First-principles data

[La(C6H4O2)(H2O)7]⁺(aq) (capped square antiprismatic, singlet, ligand bound by 2 phenolic O; ligand, in any protonation state: catecholate) was studied in B3LYP-D4/C-PCM with no outer waters, where its shortest bond length from La to the ligand's phenolic O equals 2.473 Å, its longest bond length from La to the ligand's phenolic O equals 2.512 Å, its shortest bond length from La to water equals 2.661 Å and its longest bond length from La to water equals 2.803 Å.